With r2SCAN meta-GGA, we obtain for a FeB-type hafnium monosilicide(001) slab (7.8 Å thick film) (remark: doubtful: it includes the strain energy of another functional's geometry) a surface energy per unit area of 2.50 J m-2.
Calculations on Hf₃C₂N [#71] with PET-OMat-S (machine-learned potential) yield a formation enthalpy of -1.34 eV atom⁻¹.